Calculated properties

With SCAN, we obtain for orthorhombic Cs$_{2}$Cd$_{3}$Te$_{4}$ (space group No. 72) a ΔH$_{f}$ of -0.82 eV per atom.